First-principles data

As1 Pb1 Rb1 (P6_3mc) / r²SCAN+rVV10 / valence-band separation E_v1 − E_v2 0.55 eV
As1 C2 Nb3 (P6_3/mmc) / r2SCAN / ħω_p 4.61 eV / RMS Fermi velocity 3.98 ×10⁵ m/s / figure of merit ρ_0λ 10.7 ×10⁻¹⁶ Ω m² / lowest Drude plasma frequency 4.41 eV / largest intraband plasma frequency 4.98 eV / ρ × λ (best axis) 10.3 ×10⁻¹⁶ Ω m²
Mo8 O10 Zn1 (I4_1) / r²SCAN+U / in-plane (ab) electron effective mass 4.5 m₀ / effective electron mass in the c direction 49 m₀
LaTmO3 (Pnma) / r2SCAN (remark: 4f levels left out) / dE_g/dP 10.9 meV/GPa / calculated hydrostatic deformation potential of the gap (dE_g/dlnV) -1.70 eV / calculated dE_g^dir/d ln V -1.90 eV / hydrostatic bulk modulus 155 GPa
Au1 In3 Y2 (Pmm2) / r2SCAN / ρλ product along the least favorable axis 23.4 ×10⁻¹⁶ Ω m² / spin polarization P of the electric current -5 %
Ti2Ni9Sn (P4/mmm) / r2SCAN / width of the hyperbolic frequency range 0.00 eV / absorptive part ε_2 of the interband dielectric function averaged from 800 to 2500 nm 50
Br6 Cs2 Se1 (Fm-3m) / r²SCAN+rVV10 / average Bader charge of Cs 0.85 e / average Bader charge of Se 0.87 e / average Bader charge of Br -0.43 e
Co1 F4 Li2 (C2/m) / r²SCAN+U / cell volume per atom 10.4 Å3/atom
Ba3 O5 V1 (P4/ncc) / r²SCAN+U / stiffness coefficient c11 85.7 GPa / stiffness coefficient c12 44.8 GPa / stiffness coefficient c13 53.9 GPa / stiffness coefficient c33 132 GPa / stiffness coefficient c44 47.2 GPa / stiffness coefficient c66 23.9 GPa
Ir1 La6 P2 Se3 (C2/m) / r²SCAN+rVV10 / K_0 74 GPa
Ga1 H1 Na1 Sb1 (P3m1) / r2SCAN / non-SOC r2SCAN band gap 1.22 eV
B1 Mg2 Ni6 (Fm-3m) / r2SCAN / net magnetic moment μ 0.06 Bohr magnetons per atom
Br5 K2 Li1 Sr1 (Cmc2_1) / r²SCAN+rVV10 shifted to the HSE06 gap / index of refraction for a-polarized light (589 nm) 1.73 / index of refraction for b-polarized light (589 nm) 1.74 / c-axis refractive index at 589 nm 1.72
As2 C2 Hf1 Ta3 (P3m1) / r2SCAN / K_0 220 GPa
Sr2OBrCl (C2/m) / r²SCAN+rVV10 / average Bader volume per Sr atom 19.1 Å3 / average Bader volume per O atom 18.3 Å3 / average Bader volume per Br atom 38.8 Å3 / average Bader volume per Cl atom 35.5 Å3
Ca3 Hf1 N8 Ta3 (R-3m) / r2SCAN / ħω_p 3.15 eV / RMS Fermi velocity 5.74 ×10⁵ m/s / figure of merit ρ_0λ 28.5 ×10⁻¹⁶ Ω m² / lowest Drude plasma frequency 2.89 eV / largest intraband plasma frequency 3.27 eV / ρ × λ (best axis) 26.9 ×10⁻¹⁶ Ω m²
Bi1 Eu2 Na3 Sb2 Sr1 (Amm2) / r²SCAN+rVV10 / formation energy -0.96 eV per atom
Bi2 O6 Sr1 Ti1 (R3) / r2SCAN / electron effective mass 2.40 m₀
As3 Rb1 Sn3 (Pnma) / r2SCAN / non-SOC r2SCAN band gap 0.78 eV
At6 Ti1 V1 (P-31m) / HSE06 / calculated minimum direct energy gap 1.32 eV
Ba2Ir3PtSn4 (P-4m2) / r2SCAN / cell volume per atom 23.6 Å3/atom
AgTiO3 (P-1) / r2SCAN / electron effective mass 2.50 m₀
Au1 C2 Ge1 Hf4 (P-6m2) / r2SCAN / N(E_F) with SOC 0.40 per eV per atom
Cu1 Rh1 Ti4 (P4/mmm) / r2SCAN / N(E_F) 0.47 per eV per atom